PBEsol run on VCoPt14 (P4/mmm), neutral cobalt antisite on the platinum site (Co(Pt)) (site 3 of 5), 32-atom host supercell (remark: doubtful) finished: net magnetic moment of the simulation cell (spin only) = 8.863 Bohr magnetons
r2SCAN+rVV10 run on BaFeTeO6 (P312), (11-20) slab, 10.2-Å-thick slab finished: highest spin magnetic moment among all atomic sites = 3.231 Bohr magnetons